DFT results

Crystal; Functional; Remark; Enthalpy of reaction at 298 K [kJ mol⁻¹]
gas-phase reaction As(OMe)3 + NH3 → As(NH2)(OMe)2 + MeOH; CCSD(T)//PBE0-D3(BJ); not checked against measurements; 25.8